tetragonal GaZn2Ru4Ge (#123), neutral vacant zinc site (Va_{Zn}) (site 1 of 2), calculated in a cell of 32 atoms by PBEsol -> density of states within about 0.4 eV of the Fermi level 1.077 states/eV per atom
Sb2Se3, bismuth substituting for selenium (Bi_{Se}) (site 1 of 2) in a sheet, 1/18 substitution by r2SCAN (remark: doubtful: it includes the strain energy of another functional's geometry) -> substitution energy 1.54 eV
Ba4SSe3 (R-3m), (11-20) surface, 9.2 Å film by r2SCAN -> surface energy 0.66 J/m²
tetragonal SnCuPd2 (#123), neutral antisite tin on the palladium sublattice (Sn_{Pd}), calculated in a cell of 32 atoms by PBEsol -> density of states within about 0.4 eV of the Fermi level 0.432 states/eV per atom
trigonal Al6N5P (#157), carbon substituting for phosphorus (C_{P}), 1/6 substitution by PBEsol -> net spin moment of the cell 0.933 μB, largest spin moment on one atom 0.063 μB
orthorhombic AlGaPdRu (#47), mercury substituting for gallium (Hg_{Ga}), 1/8 substitution by MACE-MPA-0 (machine-learned potential) -> substitution energy 2.01 eV
monoclinic HfAgCuP2 (#8) by AM05 (remark: doubtful: it includes the strain energy of another functional's geometry) -> energy of mixing from Cu2HfP2 and Ag2HfP2 in the P-3m1 structure 39.59 meV/atom
Ag3BiSe4 (Pmn21), Cl substituting for Se (site 1 of 3), 1 in 16 by HSE06 -> density of states within about 0.4 eV of the Fermi level 0.300 states/eV per atom
rhombohedral Ti (#166), (11-20) surface plane, 7.2 Å thick by MS1 -> work function 3.26 eV; vs observed: Ti (P63/mmc): work function = 4.33 eV (approximate)
rhombohedral Zn5Mg2S7 (#160), silver substituting for magnesium (Ag_{Mg}) (site 2 of 2), 1/6 substitution by r2SCAN -> lattice constant a 3.848 Å, lattice constant c 66.97 Å, mean distance from the doped site to its 4 nearest neighbours 2.486 Å, change in volume per atom 0.085 %
Ba2AgO6I (R-3), neutral Ba vacancy, 40-atom cell by r2SCAN+D3(BJ)-ATM (remark: doubtful: the moment doesn't fit the electron count, so bands are partly filled on this k-mesh) -> net spin moment of the cell 0.741 μB, largest spin moment on one atom 0.091 μB
KGeF3, (100) film, about 14 Å thick (on the ordered crystal's own axes), with Rb for the outermost K by HSE06 -> electron affinity 1.01 eV
rhombohedral SnPbS2 (#160), germanium substituting for tin (Ge_{Sn}), 1/7 substitution by rVV10 -> theoretical widest gap near the Fermi level 0.704 eV, theoretical gap between filled and empty levels 0.704 eV; vs observed: undoped SnPbS2 (Pnma): optical gap = 1.05 eV
tetragonal PdCo4Fe5 (#83), (101) surface plane, 10.4 Å thick by PBEsol -> surface energy 2.63 J/m²
trigonal Ga2Pt2CaBa (#164), hafnium substituting for calcium (Hf_{Ca}), 1/4 substitution by r2SCAN+rVV10 -> density of states within about 0.4 eV of the Fermi level 0.579 states/eV per atom
rhombohedral ZnMgSeTe (#160), bismuth substituting for selenium (Bi_{Se}), 1/16 substitution by r2SCAN+D3(BJ)-ATM -> net spin moment of the cell 1 μB, largest spin moment on one atom 0.270 μB
rhombohedral Al5In3PAs7 (#160), neutral vacant arsenic site (Va_{As}) (site 1 of 7), 48-atom cell, chemical potentials of the pure elements by MACE-MPA-0 (machine-learned potential) -> formation energy 3.52 eV
WP2 (Cmc21), Te substituting for P (4-fold site), 1 in 24 by HSE06 -> density of states within about 0.4 eV of the Fermi level 0.111 states/eV per atom
orthorhombic BiMg2PO6 (#63) by rSCAN (remark: doubtful: it includes the strain energy of another functional's geometry) -> formation energy -2.56 eV per atom
tetragonal BiY2O2 (#139), rhenium substituting for yttrium (Re_{Y}), 1/10 substitution by WC -> density of states within about 0.4 eV of the Fermi level 0.263 states/eV per atom, spin polarisation near the Fermi level -13.62 %, net spin moment of the cell 0.787 μB, largest spin moment on one atom 0.626 μB
hexagonal Ni3Sc2Si (#194), (10-10) surface plane, 4.3 Å thick by r2SCAN -> surface energy 1.89 J/m²
hexagonal Cr2Mo3N5 (#187), neutral carbon at an interstitial site (C_{i}), calculated in a cell of 40 atoms by r2SCAN -> largest shift of a host atom 0.593 Å
monoclinic Pt2BaSb2 (#12), (110) surface plane, 14.3 Å thick by vdW-DF2 -> work function 4.06 eV
Hf3TiS5Se3, neutral Se vacancy (site 1 of 3) in a sheet, 36-atom cell by r2SCAN -> ionization energy 5.42 eV